Calculated properties

| Crystal | System | Functional | Remark | net charge on the attacked C by Bader partitioning [e] | Bader atomic charge of the other C in the double bond [e] |
|---|---|---|---|---|---|
| hydrogenated amorphous carbon (a-C:H, 36 at.% H, C96H54 cell) | reaction C=C + HBr → C(Br)-CH of one molecule with one C=C bond, at one 1.35 Å bond picked for a low transition state, with the attacked C bonded to 1 H and 2 C, and the double bond's other C to 1 H and 2 C at angles of 118° and 125° to the bond, before the molecule comes | r2SCAN+rVV10 | the glass is a bond-switching model | -0.05 | -0.07 |